[PET-MAD-S 1.6 (machine-learned potential)] tetragonal Ca4AsTe2Cl [I4/mmm]: formation enthalpy = -1.9 eV/atom
[r2SCAN] ZrSn2Se6 [R-3]: computed minimum direct band gap = 0.704 eV
[LDA] trigonal Hf2VS3Te3 [P3m1], using the Hf2NbS3Te3 cell parameters: density of electronic states g(E) within roughly 0.2 eV on either side of the Fermi level = 0.492 states/eV per atom, electron spin polarization in an energy window around EF = 51.95 %, maximum local spin moment = 1.291 μ_B
[MVS] SnPt3S8 [P-3m1]: harmonic mean of the directional hole effective masses = 1.925 m0
[PET-OMAD-S+D3(BJ) (machine-learned potential)] tetragonal ordered InAs0.8Sb0.2 [I-4m2], under uniaxial strain of +2.4% in the [001] direction (remark: without LO-TO splitting): highest phonon wavenumber at q = 0 (without LO–TO splitting) = 225 cm-1
[PBEsol+SOC] BaCdGa [P63/mmc], on the lattice of BaCdSn: density of electronic states g(E) within roughly 0.2 eV on either side of the Fermi level = 1.194 states/eV per atom
[PBEsol] orthorhombic Ta3WCo2 [Fmm2], (001) biaxial strain, ε = +0.75%: cell volume per atom = 15 Å3/atom
[PBEsol] tetragonal Ta3W5 [I-4m2]: electron-phonon resistivity at 300 K = 4 uOhm cm
[SevenNet-l3i5 (machine-learned potential)] monoclinic Ba2AgAuO4 [C2/m] (remark: without LO-TO splitting): highest phonon wavenumber at q = 0 (without LO–TO splitting) = 555 cm-1
[r2SCAN] Pt3TeS5 [Cm], +3% uniaxial strain along [010], other dimensions held: density of electronic states g(E) within roughly 0.2 eV on either side of the Fermi level = 0.074 states/eV per atom
[r2SCAN] hexagonal CaHOBr [P6_3mc], using the SrHOBr cell parameters (remark: without LO-TO splitting): highest phonon wavenumber at q = 0 (without LO–TO splitting) = 3727 cm-1
[PBEsol] K3InBr4 [I4/mmm], +1.2% biaxial strain in the (001) plane: cell volume per atom = 36 Å3/atom
[r2SCAN] SrPtF [R-3m], on the lattice of BaPtF: density of electronic states g(E) within roughly 0.2 eV on either side of the Fermi level = 0.379 states/eV per atom
[rVV10] 1T-vanadium(IV) telluride [P-3m1] (remark: without LO-TO splitting): highest phonon wavenumber at q = 0 (without LO–TO splitting) = 248 cm-1
[PET-OMat-S (machine-learned potential)] tetragonal Mo2NbRu2Cu [P4mm]: shear modulus (VRH average) = 77.93 GPa, Young's modulus (Voigt–Reuss–Hill average) = 208.0 GPa, stiffness matrix element C11 = 348.7 GPa, stiffness matrix element C12 = 99.75 GPa, stiffness matrix element C13 = 182.0 GPa, stiffness matrix element C33 = 261.0 GPa
[HSE06] monoclinic Cu2CdSnSe3Te [Cm]: formation enthalpy = -0.5 eV/atom